Formula & System & Theory & Remark & Bader effective charge of zinc in the ground state [e] & net Bader charge of the core-ionized zinc atom, core-hole charge included [e] \\
\hline
hydroxylated wurtzite ZnO(0001) surface with 5.6 OH per nm² in bridge sites & surface Zn atom (bonded to 3 O, and to Cl of the adsorbate; 1.3 Å below the adsorbate-free surface's top heavy atom) beside intact adsorbed AlCl3, surface coverage 0.92 nm⁻² & r2SCAN on r2SCAN+rVV10 geometries & the slab has an unscreened polarization field; partly dissociated, with a bond stretched by over 18%; at best metastable, as a reacted form is lower; a bond of the surface opens & 1.25 & 1.82 \\